MeOH adsorbed on diamond(111), with one H on each top C atom (coverage 1.14 × 10¹⁴ cm⁻², molecular state) was studied in r²SCAN+rVV10, where its shortest nonbonded distance from adsorbate O to surface H equals 2.65 Å, its largest change in C-O bond length on adsorption equals 0.001 Å, its largest change in C-H bond length on adsorption equals 0.001 Å and its largest change in O-H bond length on adsorption equals 0.001 Å.